Calculated properties

Calculations on rhombohedral ZnGa₁₀O₁₆ (R3m) with r2SCAN meta-GGA yield a bulk modulus B0 of 192 GPa.